Calculated properties

transition-state theory on r2SCAN+rVV10 predicts that the reaction GeH3SiH3(g) → GeH2SiH3* + H* (dissociative adsorption) at two neighbouring rebonded atoms at a step's foot (bare Si and bare Si) on otherwise H-saturated Si(001)(2×1) containing rebonded SB steps (4.73 nm² slab cell) (remark: this method missed its lab check on barriers) has a log10 of the gas-surface reaction rate in s⁻¹ per free site at a reactant gas pressure of 1 Torr and 400 °C of 3.9, a log10 of the gas-surface reaction rate in s⁻¹ per free site at a reactant gas pressure of 1 Torr and 600 °C of 3.3, a log10 of the gas-surface reaction rate in s⁻¹ per free site at a reactant gas pressure of 1 Torr and 800 °C of 3.0 and a log10 of the gas-surface reaction rate in s⁻¹ per free site at a reactant gas pressure of 1 Torr and 1000 °C of 2.8.

transition-state theory on rev-vdW-DF2//r2SCAN+rVV10 gives the reaction SiH4(g) → SiH3* + H* (dissociative adsorption) at neighbouring atoms of two dimers in one row (bare Ge and bare Ge) on clean Si(001)-2×1 (2.36 nm² cell) (remark: r2SCAN+rVV10 missed its lab check on barriers; a state with two lone dangling bonds may have a lower, spin-polarized form) a log10 of the gas-surface reaction rate in s⁻¹ per free site at a reactant gas pressure of 1 Torr and 400 °C of 0.8, a log10 of the gas-surface reaction rate in s⁻¹ per free site at a reactant gas pressure of 1 Torr and 600 °C of 1.3, a log10 of the gas-surface reaction rate in s⁻¹ per free site at a reactant gas pressure of 1 Torr and 800 °C of 1.7, a log10 of the gas-surface reaction rate in s⁻¹ per free site at a reactant gas pressure of 1 Torr and 1000 °C of 2.0, a base-10 logarithm of the rate constant (s⁻¹) at 400 °C, with the adsorbed state as the initial state of 8.0 and a base-10 logarithm of the rate constant (s⁻¹) at 600 °C, with the adsorbed state as the initial state of 8.9.

transition-state theory on RPBE//r2SCAN+rVV10 gives the etch step (*O)3Si(OH) + HCl(g) → (*O)2SiCl(OH) + *OH (HCl breaking the Si-O back bond) on a-SiO2, surface OH number density = 4.1 per nm² (reactant-state bonds at one Si centre: r(Si–O) = 1.59/1.61/1.64/1.65 Å, cell area = 1.45 nm²) (remark: r2SCAN+rVV10 missed its lab check on barriers; one patch of a glass that a learned potential made; one site of one small amorphous model; the surface is metastable, as it has a lower form) a log10 of the rate of passing over the activation barrier in s⁻¹ per available site, gas reactant at 1 Torr, 25 °C of -19.7, a log10 of the rate of passing over the activation barrier in s⁻¹ per available site, gas reactant at 1 Torr, 250 °C of -10.4, a log10 of the rate of passing over the activation barrier in s⁻¹ per available site, gas reactant at 1 Torr, 600 °C of -5.4 and a base-10 logarithm of the forward rate constant in s⁻¹ at 25 °C, with the adsorbed state as the initial state of -12.0.